Computed values

crystal  space group  system  functional  result
LaCu2Si  Cmcm  -  GGA-PBEsol  volume 17.8 Å³/atom
Zr2TiWN4  C2/m  -  r²SCAN  density of states within about 0.2 eV of the Fermi level 0.273 states/eV per atom
CuAl6  C2/m  at 10 GPa  r²SCAN  lattice constant a 4.707 Å; lattice constant b 2.719 Å; lattice constant c 15.33 Å; density 3.836 g/cm³; mean distance to the nearest neighbour 2.638 Å; shortest distance from Al to its first shell of neighbours 2.532 Å
USn  R-3m, no. 166  +2.4% strain along the [0001] axis, no transverse cell relaxation  WC  net magnetic moment 1.03 μB/atom